Computed values

Q: What does DFT (r2SCAN) give for Hf<sub>2</sub>CoGe<sub>2</sub> (space group Cmmm, no. 65)?
A: The electronic DOS in a window of about ±0.4 eV centered on the Fermi energy is 0.433 states/eV per atom.

Task: estimate the hybrid DFT (HSE06) result for KAlSTe (space group I2<sub>1</sub>2<sub>1</sub>2<sub>1</sub>, no. 24).
Answer: E<sub>f</sub> -1.11 eV atom⁻¹

Task: estimate the DFT (PBEsol) result for Ru<sub>3</sub>CuAl<sub>8</sub> (space group Immm, no. 71).
Answer: bulk modulus 160 GPa

Task: estimate the r²SCAN+D3(BJ) result for Lu<sub>Bi</sub> (3-fold site) in laitakarite (Bi<sub>4</sub>Se<sub>3</sub>) (substitution level 1/16).
Answer: cell length a 4.280 Å, c 39.87 Å, avg. dopant–NN distance (3 neighbors) 2.869 Å and volumetric strain based on volume per atom -1.556 %

Task: estimate the PET-OMAD-S (machine-learned potential) result for CdGeAsP (space group P1, no. 1).
Answer: enthalpy of mixing ΔH<sub>mix</sub> from the Cm end members CdGeP<sub>2</sub> and CdGeAs<sub>2</sub> 4.282 meV/atom

Q: What does r²SCAN+rVV10 give for MgMn<sub>2</sub>P<sub>2</sub>O<sub>8</sub>F<sub>2</sub> (space group P-1, no. 2)?
A: The calculated largest energy gap near the Fermi level is 0.997 eV and the calculated gap between the highest occupied and lowest unoccupied levels is 0.997 eV.

Task: estimate the DFT-LDA result for neutral V<sub>In</sub> (site 1 of 3) in Au<sub>4</sub>In<sub>5</sub>Sn<sub>3</sub> (space group Fmm2, no. 42) (simulation box of 24 atoms).
Answer: electronic DOS in a window of about ±0.4 eV centered on the Fermi energy 0.371 states/eV per atom

Q: What does DFT-LDA give for a (110)-oriented surface of Ta<sub>3</sub>MoSi<sub>2</sub> (space group Fmm2, no. 42) (thickness t = 6.5 Å)?
A: The calculated electronic band gap is 0.00 eV.

Task: estimate the DFT (PBEsol) result for RbKCuAs (space group Ama2, no. 40) (remark: doubtful).
Answer: directionally averaged hole effective mass (harmonic mean) 2.127 m_0

Task: estimate the SOGGA result for Bi<sub>4</sub>SnSiO<sub>10</sub> (space group Cm, no. 8) (remark: doubtful).
Answer: directionally averaged hole effective mass (harmonic mean) 1.436 m_0

Q: What does r²SCAN+rVV10 give for a (100)-oriented surface of PbTe<sub>3</sub> (space group P4/nmm, no. 129) (thickness t = 6.7 Å) (remark: doubtful: it includes the strain energy of another functional's geometry)?
A: The surface formation energy is 0.40 J m-2.

Task: estimate the DFT (PBEsol) result for the (100) surface of EuCuOSe (space group P4/nmm) (5.9 Å film).
Answer: work function φ 4.27 eV

Q: What does PET-OMat-S (machine-learned potential) give for a (010)-oriented surface of VNbO<sub>4</sub> (space group Pbcn, no. 60) (thickness t = 11.5 Å)?
A: The surface formation energy is 1.20 J m-2.

Q: What does HISS+SOC give for Sn<sub>Al</sub> (6-fold site) in La<sub>3</sub>NiAl<sub>5</sub> (space group P-62m, no. 189) (10% Sn doping)?
A: The electronic DOS in a window of about ±0.4 eV centered on the Fermi energy is 0.368 states/eV per atom.

Task: estimate the DFT (PBEsol) result for a (001)-oriented surface of Ba<sub>3</sub>SnCl<sub>2</sub> (space group Immm, no. 71) (thickness t = 13.7 Å).
Answer: surface formation energy 0.23 J m-2

Task: estimate the DFT (r2SCAN) result for a (11-20)-oriented surface of CuPt-ordered In<sub>0.5</sub>Ga<sub>0.5</sub>Sb (space group R3m, no. 160) (thickness t = 6.7 Å).
Answer: conduction band minimum below the vacuum level 4.52 eV

Q: What does DFT (PBEsol) give for ZrMnFeP<sub>2</sub> (space group I-4m2, no. 119)?
A: The electronic DOS in a window of about ±0.4 eV centered on the Fermi energy is 0.661 states/eV per atom.

Task: estimate the HSE06+D3(BJ) result for Ge substituting for Ga (site 1 of 4) in Ga4TeSe3 (space group P63mc) (4.17% Ge) (remark: doubtful: the k-mesh, or the interpolation on it, may be too coarse).
Answer: calculated largest energy gap near the Fermi level 0.592 eV, calculated gap between the highest occupied and lowest unoccupied levels 0.022 eV, total spin moment m<sub>s</sub> of the cell 1 Bohr magnetons and maximum spin magnetic moment on a single atom 0.143 Bohr magnetons

Q: What does DFT (r2SCAN) give for ordered In<sub>0.5</sub>Al<sub>0.5</sub>Se (space group I4/mcm, no. 140)?
A: The electronic DOS in a window of about ±0.4 eV centered on the Fermi energy is 0.110 states/eV per atom.

Task: estimate the DFT (PBEsol) result for neutral Ga<sub>Sc</sub> (next to 2 Ga, 1 Se and 3 Te) in Sc<sub>4</sub>GaTe<sub>2</sub>Se (space group P2/m, no. 10) (32-atom supercell, elemental reference states).
Answer: defect formation enthalpy ΔH<sub>f</sub> 2.23 eV

Q: What does DFT (r2SCAN) give for Li substituting for Ca in Ca2Ru2O7 (space group Fd-3m) (1 in 8)?
A: The cell length a is 10.12 Å, the avg. dopant–NN distance (2 neighbors) is 1.963 Å and the volumetric strain based on volume per atom is -1.121 %.

Task: estimate the revTPSS result for neutral Bi<sub>Ag</sub> in PtAgBi<sub>6</sub> (space group R-3, no. 148) (simulation box of 32 atoms).
Answer: electronic DOS in a window of about ±0.4 eV centered on the Fermi energy 0.525 states/eV per atom

Task: estimate the hybrid DFT (HSE06) result for Zr substituting for Gd in Gd2Ti2O7 (space group Fd-3m) (1 in 8) (remark: doubtful: it includes the strain energy of another functional's geometry).
Answer: substitutional energy 1.53 eV

Q: What does HISS give for a thin film exposing the (110) face of CsSnS<sub>3</sub> (thickness ≈ 7 Å, Te substituted for the outermost S)?
A: The calculated electronic band gap is 2.87 eV.